Formula	Symmetry	System	Functional	Remark	Result
a-InGaO (In:Ga = 1:1)	-	In atom (bonded to 4 O and 1 H; to 5 O without the defect; 1.92 Å from the defect) at interstitial H (charge -1; as H on metal; nearest metals Ga at 1.5 Å, In at 1.9 Å, In at 3.1 Å, Ga at 3.2 Å and Ga at 3.2 Å)	HSE06 on r²SCAN geometries	such values missed their lab check, which had only other elements; a learned potential made the glass; usually not the lowest form at this charge	quadrupole coupling constant C_Q of ¹¹⁵In -214 MHz
B19 WIr	Pmma, no. 51	-	HSE06	not checked against measurements	resistivity–mean free path product for transport along a, constant-λ approximation 7.12 ×10⁻¹⁶ Ω m²; (ρ₀λ)_b, constant mean free path 6.95 ×10⁻¹⁶ Ω m²; c-axis ρ₀λ figure of merit in the constant-mean-free-path approximation 9.85 ×10⁻¹⁶ Ω m²; directionally averaged resistivity–mean free path product, constant-λ approximation 7.77 ×10⁻¹⁶ Ω m²
the gas-phase reaction BMe2(NHiPr) → BMe2(NH2) + propene	-	-	PBE0-D3(BJ)	not checked against measurements	reaction enthalpy at 298 K 79.3 kJ mol⁻¹; entropy of reaction, ΔS$_{rxn}$ (T = 298 K, P = 1 bar) 171 J/(mol K)
a-SiO$_2$ (4.1 OH/nm²)	-	F atom (in a molecule with no bond to the surface; bonded to Cl) of intact adsorbed ClF3, surface concentration Γ = 0.69 nm⁻²	HSE06 ΔSCF on r²SCAN+rVV10 geometries	not checked against measurements; one small patch, and a learned potential made the glass; the surface is metastable, as it has a lower form; less sure, as electrons probably drifted into a level that the hole pulls down	E$_B$(F 1s) − E$_B$(F 1s of gaseous ClF$_3$, site bonded to Cl at 1.61 Å) -1.50 eV
Zr$_5$Sn$_3$N	P6$_3$/mcm, no. 193	r2SCAN lattice parameters and atomic positions	r²SCAN + Boltzmann transport with a constant relaxation time	this method missed its lab check on Hall coefficients for a constant mean free path	weak-field ordinary Hall coefficient at 295 K with the magnetic field along the a axis 0.656 ×10⁻¹⁰ m³/C; ordinary Hall resistivity per unit field ρ$_H$/B at 295 K for weak B along c (negative for electron-like conduction) 8.52 ×10⁻¹⁰ m³/C; low-field ordinary Hall constant at 295 K, averaged over field directions (positive if hole-like) 3.28 ×10⁻¹⁰ m³/C
baddeleyite-type hafnium(IV) oxide	-	$\mathrm{Ti_{Hf}}$–$\mathrm{H_{i}}$ center, charge 0, spin 1/2, about C1 symmetry, nucleus: Hf with 7 O at 2.06 to 2.25 Å, 3.32 Å from the atom with the most spin	r²SCAN on HSE06 geometries	hardly checked against measurements for such a metal; the isotropic part lacks core polarization	¹⁷⁷Hf isotropic hyperfine parameter a$_{iso}$ 9.74 MHz; dipolar ¹⁷⁷Hf hyperfine coupling constant T (A∥ = a$_{iso}$ + 2T) -0.24 MHz
elementary step Al(CH$_3$CH(CH$_2$)CH$_3$)(CH$_3$O)* → CH$_3$CH(CH$_2$)CH$_3$* + Al(CH$_3$O)* on Al$_3$Ta(110) with Al termination	-	-	rev-vdW-DF2	this method missed its lab check; no saddle, and the path may rise further	ΔE$_{max}$ of the proposed path vs. adsorbed reactant 1.09 eV
hydroxyl-terminated wurtzite ZnO(0001) with bridging OH at a surface density of 5.6 nm⁻²	-	Ga atom (in C4H10Ga; bonded to 2 C, and to 2 O of the surface) of the adsorbed product of the step O-H* + GaEt3 → O-GaEt2* + C2H6, surface concentration Γ = 0.92 nm⁻²	PBEsol ΔSCF on r²SCAN+rVV10 geometries	its lab check passed, but had no case like this; the slab has an unscreened polarization field; the slab's own field lowers the top's lines by roughly 0.2 eV against the substrate's; its calibration, in a metal, may not carry over; the product may have lower forms	Ga 2p3/2 BE (vs. E$_{vac}$ of the adsorbate-free surface, one-point calibration to experiment) 1119.50 eV
amorphous InGaZnO$_4$ with a low mass density of 4.75 g cm⁻³	-	O atom (bonded to 2 In and 1 Ga; 3.35 Å from the defect) at interstitial H (charge +1; as a hydroxyl; nearest metals In at 2.6 Å, In at 2.6 Å, In at 3.0 Å, Ga at 3.0 Å and Zn at 3.3 Å)	LAK on r²SCAN geometries	such values missed their lab check; a learned potential made the glass	¹⁷O C_Q 4.18 MHz
the gas-phase dissociative electron attachment e⁻ + tBuBr → CH3CBrCH3⁻ + CH3	-	parent molecule: tert-butyl bromide	r²SCAN-D4//ωB97X-D3(BJ)	not checked against measurements	0 K thermochemical threshold energy 2.77 eV
gas-phase dissociative electron attachment e⁻ + c-C3H6 → C3H5⁻ (SMILES [CH]1CC1) + H	-	parent molecule: cyclopropane	r²SCAN-D4//ωB97X-D3(BJ)	not checked against measurements	0 K thermochemical threshold energy 4.22 eV
β-Ga2O3	C2/m	F on O's site, threefold (two octahedral Ga neighbors) O site, charge +1, no free-carrier scattering, 1e20 defects/cm³, averaged over directions	r²SCAN + T-matrix and Boltzmann transport	this method missed its lab check on dopants that give free carriers; the defect's scattering is probably a little low	lattice thermal conductivity κ$_L$ at 300 K including only the force-constant perturbation of the defect 17.7 W m-1 K-1
an O vacancy with added F near the interface of amorphous HfO2 on amorphous In2O3	-	1.0 Å into the amorphous HfO2 from interface 1	r2SCAN	one site in one model; shallow levels aren't counted	Fermi-level-independent charge state in the band gap of amorphous In$_2$O$_3$ 1 e
C2H2 adsorbed on Ru(0001) precovered with 3.9 O per nm²	-	1.02 nm² cell	rev-vdW-DF2	this method missed its lab check on clean surfaces	adsorption energy (negative values indicate binding) -2.70 eV; change in adsorption energy relative to the clean surface (positive = weaker binding) 0.52 eV
Si–N bond-breaking reaction between H$_3$PO$_4$ and Si(NHSiH$_3$)$_2$(OH)-NHSiH$_3$ (silicon nitride in the cluster approximation) under aqueous conditions	-	explicit solvation by 3 further H2O, 1 mol dm⁻³ etchant, by an associative mechanism	ωB97M-V/C-PCM//B3LYP-D4	this method missed its lab check	ΔG$_{RC}$ relative to isolated reactants (T = 25 °C) 27.6 kJ mol⁻¹; ΔG(INT1, adduct) at 25 °C relative to separated reactants 32.0 kJ mol⁻¹; ΔG of TS2 vs. separated reactants (H transfer, 25 °C) 40.4 kJ mol⁻¹; Gibbs free energy of the second intermediate (adduct) relative to the separated reactants at 25 °C 18.1 kJ mol⁻¹; relative Gibbs energy of TS3 (Si-N scission, 25 °C, separated reactants = 0) 32.3 kJ mol⁻¹; G(product complex) − G(separated reactants) at 25 °C -30.4 kJ mol⁻¹
the gas-phase reaction MoCpMe(CO)3 → MoCpMe(CO)2 + CO	-	-	a collision-limit estimate on ωB97M(2)//PBE0-D3(BJ)	not checked against measurements	upper limit of log10 k∞ (k∞ in s⁻¹) at 200 °C 1.3; upper limit of log10 k∞ (k∞ in s⁻¹) at 300 °C 4.2; upper limit of log10 k∞ (k∞ in s⁻¹) at 400 °C 6.3
dipolar dissociation (DD) channel e⁻ + CoBr(CO)$_2$ → Br⁻ + [Co(CO)$_2$]⁺ + e⁻ (gas phase)	-	-	ωB97M-V//ωB97X-D3(BJ)	not checked against measurements	0 K thermochemical threshold energy 6.77 eV
gas-phase dissociative ionization e⁻ + Et2O → CH3CHOCH2CH3⁺ + H + 2 e⁻	-	parent molecule: diethyl ether	ωB97M-V//ωB97X-D3(BJ)	-	0 K thermochemical threshold energy 10.05 eV
the reaction SiClF* → SiF* + Cl* on Si-terminated tetragonal WSi2(112)	-	-	optB88-vdW//rev-vdW-DF2	the same calculation in rev-vdW-DF2 missed its lab check	barrier height from the adsorbed reactant to the transition state 0.34 eV
gas-phase reaction Ti(NCO)(OMe)3 → Ti(OMe)3 + NCO	-	-	ωB97M(2)//PBE0-D3(BJ)	not checked against measurements	BDE at 298 K 431.0 kJ mol⁻¹
cubic SiC (3C, F-43m) doped with 4.5×10²⁰ cm⁻³ B (0.926% of the C sites)	-	periodic charge-neutral doping, pristine r2SCAN lattice constants, SOC not included	TASK on r²SCAN geometries	not checked against measurements; its carriers are neither clearly free nor bound	ΔE$_C$ on doping (host-core aligned) 0.021 eV; retained spectral weight at the conduction band minimum (CBM) 100 %; atom-projected weight of B at the conduction band edge E$_C$ 0.3 %; difference in conduction band edge energy between spin channels (minority minus majority) 0.001 eV
atomic fluorine adsorbed on the clean (110) facet of W	-	at an adsorbate coverage of 0.88 per square nanometre	vdW-DF2	the same calculation in r2SCAN+rVV10 missed its lab check	E$_{ads}$ (negative for stable adsorption) -4.85 eV; adsorption energy with respect to 1/2 F$_2$(g) -3.94 eV
monoclinic zirconium(IV) oxide	P2$_1$/c, no. 14	$\mathrm{V_{O}}$–$\mathrm{V_{O}}$ center, charge +1, spin 1/2, on the O site with 4 Zr at a mean 2.21 Å and the O site with 3 Zr at a mean 2.09 Å, about C1 symmetry, nucleus: Zr with 6 O at 2.05 to 2.18 Å, 4.14 Å from the atom with the most spin	PBEsol on HSE06 geometries	-	atomic spin population (Voronoi partitioning) 0.175 electrons
β-Si$_3$N$_4$(0001) surface terminated with 6.0 NH$_2$ and 6.0 NH per nm²	-	band of the bend of NH bonded to two Si (the 2nd highest in wavenumber of 4 such; one mode per cell) at the reacting site before the step N-HfCl3* + NH3 → N-HfCl2(NH2)* + HCl (earlier: HfCl4 binds at N-H and loses Cl as HCl), 1.5 nm² per periodic cell	PBEsol	not checked against measurements; rough, from few k-points	in-plane infrared intensity I$_x$ + I$_y$ per cell 260 km/mol
c-boron nitride	-	point defect $\mathrm{Si_{B}}$, defect charge of +1	PBEsol (partly with r²SCAN force constants) + T-matrix	not checked against measurements; the defect's scattering is probably a little low; a weak resonance can come from the cell's size	phonon frequency at the scattering resonance 12 THz
pristine TiN(100)	-	ordered monolayer of the phosphonic acid C12H27O3P (R-PO(OH)2 → RPO3H* + ½ H2, R = dodecyl), molecular coverage 4.48 nm⁻², 2 per periodic cell	rev-vdW-DF2	not checked against measurements	grafting energy per molecule from the vapour onto the ungrafted surface (favourable when negative) -4.01 eV; monolayer formation energy per unit area from the uncoated surface and the gas (negative if favourable) -18.0 eV/nm²; work function of the unfunctionalized surface 3.19 eV
solid BF3	-	molecular crystal, space group P-1, 8 formula units per primitive cell	r²SCAN-D4//rev-vdW-DF2	the same calculation in rev-vdW-DF2 missed its lab check on differences between like compounds	sublimation energy excluding zero-point and thermal contributions 33.5 kJ mol⁻¹; ΔH$_{subl}$ at T = 298 K 28.8 kJ mol⁻¹; static sublimation energy (D4 dispersion term only) 9.8 kJ mol⁻¹
aqueous [Ru(C6H5N3)(H2O)5]³⁺	-	octahedral, doublet, ligand bound by 1 ring N, protonated at ring N; ligand, in any protonation state: benzotriazole	ωB97M-V/SMD//B3LYP-D4 with 12 explicit outer waters	a structure keeps a stray imaginary mode	total IAO charge on the outer water molecules 0.84 e
fcc Rh(111) capped with a thin melt-quenched TaN layer	-	44×10¹⁸ atoms/m² layer, arithmetic mean of 2 samples, lateral supercell area 100 Å²	r2SCAN	a learned potential made the layer	avg. Rh-Ta bond length, deposit–substrate 2.88 Å
2H-aluminium nitride	-	$\mathrm{Ti_{Al}}$–$\mathrm{H_{i}}$ center, charge 0, Cs symmetry, local vibrational mode: the 2nd highest of 3	HSE06 at r²SCAN's lattice	-	harmonic frequency ω 1445 cm^-1
amorphous indium gallium zinc oxide with an atomic ratio of In:Ga:Zn = 10:1:1	-	In atom (with a share of the trapped electrons; neighbours O at 2.09, 2.15, 2.34 and 2.37 Å; nearest metal Zn at 3.14 Å; 1.75 Å from the defect) at an O vacancy (charge 0; the missing O was bonded to 2 In and 1 Zn; nearest metals In at 1.7 Å, In at 1.9 Å, Zn at 2.1 Å, In at 3.4 Å and In at 3.5 Å)	r²SCAN ΔSCF	not checked against measurements; a learned potential made the glass; it may ionize in a larger cell	In 3d chemical shift in binding energy, referenced to the average of all In sites in the defect-free film -0.82 eV
amorphous indium gallium zinc oxide with an atomic ratio of In:Ga:Zn = 1:1:2	-	Zn atom (neighbours O at 1.96, 1.98, 2.03 and 2.03 Å; nearest metal Zn at 3.08 Å; 2.02 Å from the defect) at an O vacancy (charge +1; the missing O was bonded to 2 Ga and 1 Zn; nearest metals Ga at 1.5 Å, Ga at 1.8 Å, Zn at 2.0 Å, In at 3.2 Å and Zn at 3.2 Å)	HSE06 on r²SCAN geometries	not checked against measurements; a learned potential made the glass; the structure isn't a minimum in HSE06; the isotropic part lacks core polarization; this form is never the stable one in HSE06	zinc-67 isotropic hyperfine constant -12.7 MHz; smallest-magnitude principal component of the zinc-67 hyperfine interaction -9.8 MHz; intermediate-magnitude principal value of the ⁶⁷Zn hyperfine tensor -13.7 MHz; zinc-67 principal hyperfine parameter A of largest magnitude -14.7 MHz